{"compound": "CdPb₂Se₂Te", "space_group": "Immm", "system": "neutral Te antisite on the Se site, 30-atom host supercell, chemical potentials taken from the elemental phases", "method": "HSE", "remark": "doubtful: it includes the strain energy of another functional's geometry", "defect formation energy [eV]": 0.3}
{"compound": "IrGeSe", "space_group": "P1̄", "system": "neutral Ge antisite on the Ir site, 36-atom host supercell, chemical potentials taken from the elemental phases", "method": "GGA-PBEsol", "defect formation energy [eV]": 2.6}
{"compound": "CdPb₅S₃Se₃", "space_group": "Pmm2", "system": "neutral Cd self-interstitial, 24-atom host supercell, chemical potentials taken from the elemental phases", "method": "LDA", "remark": "doubtful: it includes the strain energy of another functional's geometry", "defect formation energy [eV]": 0.9}
{"compound": "N₂H₃I₃", "space_group": "P2₁/m", "system": "neutral H vacancy (site 1 of 2), 32-atom host supercell, chemical potentials taken from the elemental phases", "method": "r2SCAN+rVV10", "defect formation energy [eV]": 2.2}
{"compound": "BiAuCs₂", "space_group": "Cmcm", "system": "neutral Bi vacancy, 32-atom host supercell, chemical potentials taken from the elemental phases", "method": "PET-OMat-S (machine-learned potential)", "defect formation energy [eV]": 1.8}
{"compound": "BiTlLiCs", "space_group": "R3m", "system": "neutral Li vacancy, 32-atom host supercell, chemical potentials taken from the elemental phases", "method": "r²SCAN", "defect formation energy [eV]": 1.2}
{"compound": "Ga₆N₂P₃As", "space_group": "P3m1", "system": "neutral P vacancy (site 1 of 3), 36-atom host supercell, chemical potentials taken from the elemental phases", "method": "LDA", "remark": "doubtful: it includes the strain energy of another functional's geometry", "defect formation energy [eV]": 3.1}
{"compound": "VMoS₃Te", "space_group": "P6̄m2", "system": "neutral S vacancy (site 3 of 3), 36-atom host supercell, chemical potentials taken from the elemental phases", "method": "LDA", "remark": "doubtful: it includes the strain energy of another functional's geometry", "defect formation energy [eV]": 1.7}
{"compound": "Sn₆Ge₅Si", "space_group": "P3m1", "system": "neutral Sn vacancy (site 6 of 6), 36-atom host supercell, chemical potentials taken from the elemental phases", "method": "GAM", "remark": "doubtful: it includes the strain energy of another functional's geometry", "defect formation energy [eV]": -0.5}
{"compound": "MoCaSr₂N₄", "space_group": "Pmn2₁", "system": "neutral Sr self-interstitial, 32-atom host supercell, chemical potentials taken from the elemental phases", "method": "MS-PBEl", "remark": "doubtful: it includes the strain energy of another functional's geometry", "defect formation energy [eV]": 2.7}
{"compound": "Zn₃AgBa₄", "space_group": "Pmm2", "system": "neutral Ba vacancy (next to 7 Zn), 32-atom host supercell, chemical potentials taken from the elemental phases", "method": "HSE", "remark": "doubtful: it includes the strain energy of another functional's geometry", "defect formation energy [eV]": 1.3}
{"compound": "SnCd₃Se₄", "space_group": "P4/mmm", "system": "neutral Sn antisite on the Cd site (site 2 of 2), 32-atom host supercell, chemical potentials taken from the elemental phases", "method": "BEEF-vdW", "remark": "doubtful: it includes the strain energy of another functional's geometry", "defect formation energy [eV]": 0.3}
{"compound": "Y3Ir2In4", "space_group": "P-6", "system": "neutral Y vacancy, 27-atom cell, from the pure elements", "method": "GGA-PBEsol", "defect formation energy [eV]": 3.6}
{"compound": "VSbO₅", "space_group": "C2/c", "system": "neutral Cu interstitial, 28-atom host supercell, chemical potentials taken from the elemental phases", "method": "GGA-PBEsol", "defect formation energy [eV]": 0.5}
{"compound": "AlBrI₂", "space_group": "Cm", "system": "neutral Al self-interstitial, 36-atom host supercell, chemical potentials taken from the elemental phases", "method": "r2SCAN+D3(BJ)", "defect formation energy [eV]": 2.8}
{"compound": "Co₅Ti₃", "space_group": "Pbam", "system": "neutral Ti vacancy (10-fold site), supercell of 32 atoms, under titanium-rich conditions", "method": "r2SCAN+rVV10", "remark": "doubtful: it includes the strain energy of another functional's geometry", "defect formation energy [eV]": 2.5}
{"compound": "Cs₃GeF₇", "space_group": "P4/mbm", "system": "neutral Cs self-interstitial, 44-atom host supercell, chemical potentials taken from the elemental phases", "method": "r²SCAN", "defect formation energy [eV]": 2.4}
{"compound": "Al₂Ga₃B₃P₈", "space_group": "P222", "system": "neutral Al antisite on the B site (site 1 of 3), 32-atom host supercell, chemical potentials taken from the elemental phases", "method": "PET-MAD-S 1.6 (machine-learned potential)", "defect formation energy [eV]": -1.6}
{"compound": "BaH₄O₃", "space_group": "Pmc2₁", "system": "neutral H vacancy (site 3 of 3), 32-atom host supercell, chemical potentials taken from the elemental phases", "method": "LDA", "remark": "doubtful: it includes the strain energy of another functional's geometry", "defect formation energy [eV]": 3.5}
{"compound": "AuPd₃La₂As₄", "space_group": "P4̄m2", "system": "neutral Pd vacancy (5-fold site), 30-atom host supercell, chemical potentials taken from the elemental phases", "method": "MS0", "remark": "doubtful: it includes the strain energy of another functional's geometry", "defect formation energy [eV]": 1.8}
{"compound": "Cu₆PdPt", "space_group": "P4/mmm", "system": "neutral Pd antisite on the Pt site, 32-atom host supercell, chemical potentials taken from the elemental phases", "method": "SevenNet-l3i5 (machine-learned potential)", "defect formation energy [eV]": 0.2}
{"compound": "Ga₄Zn₃Sr₂Ge", "space_group": "P4̄m2", "system": "neutral Ge antisite on the Zn site (5-fold site), 30-atom host supercell, chemical potentials taken from the elemental phases", "method": "HSE", "remark": "doubtful: it includes the strain energy of another functional's geometry", "defect formation energy [eV]": -0.1}
{"compound": "AlIn₆Sb₇", "space_group": "I4̄m2", "system": "neutral In vacancy (site 2 of 3), 28-atom host supercell, chemical potentials taken from the elemental phases", "method": "r2SCAN+D3(BJ)", "remark": "doubtful: it includes the strain energy of another functional's geometry", "defect formation energy [eV]": 3.1}
{"compound": "ZnHg₂SeTe₂", "space_group": "P3m1", "system": "neutral Hg vacancy (next to 1 Se and 3 Te), 24-atom host supercell, chemical potentials taken from the elemental phases", "method": "LDA", "remark": "doubtful", "defect formation energy [eV]": 1.0}
{"compound": "RuMo₃", "space_group": "Pm3̄n", "system": "neutral Mo vacancy, supercell of 32 atoms, under ruthenium-rich conditions", "method": "HSE", "remark": "doubtful: it includes the strain energy of another functional's geometry", "defect formation energy [eV]": 2.9}
{"compound": "Zn₃HgCd₂Se₆", "space_group": "P3m1", "system": "neutral Zn self-interstitial, 36-atom host supercell, chemical potentials taken from the elemental phases", "method": "r2SCAN+rVV10", "remark": "doubtful: it includes the strain energy of another functional's geometry", "defect formation energy [eV]": 2.1}
{"compound": "InPd₄La₂Ge₃", "space_group": "P4̄m2", "system": "neutral O interstitial, 30-atom host supercell, chemical potentials taken from the elemental phases", "method": "HSE", "remark": "doubtful: it includes the strain energy of another functional's geometry", "defect formation energy [eV]": -2.3}
{"compound": "Bi₂Ca₃Sb", "space_group": "P3̄1m", "system": "neutral Ca antisite on the Sb site, 36-atom host supercell, chemical potentials taken from the elemental phases", "method": "GGA-PBEsol", "remark": "doubtful", "defect formation energy [eV]": 0.8}
{"compound": "Al₃GaIn₃P₇", "space_group": "Cm", "system": "neutral P vacancy (site 7 of 7), 42-atom host supercell, chemical potentials taken from the elemental phases", "method": "HSE", "remark": "doubtful: it includes the strain energy of another functional's geometry", "defect formation energy [eV]": 2.6}
{"compound": "Sn₂AuPd₉", "space_group": "P4/mmm", "system": "neutral Au antisite on the Sn site, 24-atom host supercell, chemical potentials taken from the elemental phases", "method": "HSE", "remark": "doubtful: it includes the strain energy of another functional's geometry", "defect formation energy [eV]": 2.1}
{"compound": "Cu₃PdLa₂Ge₄", "space_group": "P4̄m2", "system": "neutral Cu vacancy (5-fold site), 30-atom host supercell, chemical potentials taken from the elemental phases", "method": "HSE", "remark": "doubtful: it includes the strain energy of another functional's geometry", "defect formation energy [eV]": 1.0}
{"compound": "AlCr₂VB₄", "space_group": "Pmmm", "system": "neutral O interstitial, 32-atom host supercell, chemical potentials taken from the elemental phases", "method": "optPBE-vdW", "remark": "doubtful: it includes the strain energy of another functional's geometry", "defect formation energy [eV]": -1.5}